Computed values

| compound | space group | case | method | remark | result |
|---|---|---|---|---|---|
| SrNi₄O₈ | R-3m | - | GGA-PBEsol | doubtful: the moment doesn't fit the electron count, so bands are partly filled on this k-mesh | density of states within about 0.4 eV of the Fermi level 0.646 states/eV per atom; spin polarisation near the Fermi level 45.57 %; largest spin moment on one atom 0.990 μB |
| Hf2ZrSn2Se10 | P-1 | - | rVV10 | - | density of states within about 0.4 eV of the Fermi level 0.311 states/eV per atom |
| Au3In2Sb | Cmcm | - | PET-OMat-S (machine-learned potential) | - | bulk modulus 64 GPa |
| MnAu₂Ag | I-4m2 | (100)-oriented surface, thickness t = 4.0 Å | r2SCAN meta-GGA | doubtful | density of states within about 0.2 eV of the Fermi level 0.409 states/eV per atom; spin polarisation near the Fermi level -5.24 % |
| Fe₂PtAl₃ | P4/mmm | - | MN15-L | - | density of states within about 0.4 eV of the Fermi level 0.671 states/eV per atom; spin polarisation near the Fermi level -57.37 %; largest spin moment on one atom 2.273 μB |
| Heusler-type Mn₃Si | - | substitutional copper impurity at the manganese site (next to 8 Mn), 1 in every 24 substituted | PBEsol+DMFT | - | largest lasting moment of a d shell in the paramagnet 2.927 μB; largest instantaneous moment of a d shell 3.232 μB |
| Sc₂HfRu₃ | P4/mmm | (101)-oriented surface, thickness t = 6.0 Å | rev-vdW-DF2 | - | calculated band gap 0.00 eV |
| TiNb3NiCu3 | Pmm2 | - | GGA-PBEsol | - | density of states within about 0.4 eV of the Fermi level 0.769 states/eV per atom; energy of mixing from Ti4NiCu3 and Nb4NiCu3 in the Pmm2 structure 2.394 meV/atom |
| Ta₄SbS₇ | P-6m2 | middle dopant–dopant configuration | rVV10 | - | shortest distance between the two Sb atoms 3.511 Å |
| Pb₅SnS₃Se₃ | P3m1 | - | GGA-PBEsol | - | formation energy -0.53 eV/atom |
| pyrite-type SnO₂ | - | substitutional manganese impurity at the tin site, 1 in every 16 substituted | GGA-PBEsol | - | net spin moment of the cell 3 μB; largest spin moment on one atom 2.586 μB |
| HgZnSSe | Pm | (010)-oriented surface, thickness t = 6.0 Å | vdW-DF2 | - | calculated smallest direct gap 1.447 eV |
| MgYbGa₄ | P-6m2 | (11-20)-oriented surface, thickness t = 10.9 Å | HSE12s | - | calculated band gap 0.00 eV |
| YAu2Al2 | I4/mmm | (100) surface, 4.1 Å film | GGA-PBEsol | - | density of states within about 0.2 eV of the Fermi level 1.205 states/eV per atom |
| TiSnSSe3 | Pm | sheet, 2 layers | r2SCAN meta-GGA | - | density of states within about 0.2 eV of the Fermi level 0.188 states/eV per atom |
| TaIr₅ | Cmmm | - | N12 | - | density of states within about 0.4 eV of the Fermi level 0.717 states/eV per atom |